DFT results

With PBEsol on rescaled r2SCAN geometries, we obtain for a free-standing 4 nm thick (111) film of Ir in Fm-3m (18 atomic layers) (remark: not checked against measurements) an E − E<sub>bulk</sub> per atom at 0 K of 0.118 eV atom⁻¹ and an excess energy per unit nominal surface area at 0 K of 2.68 J/m².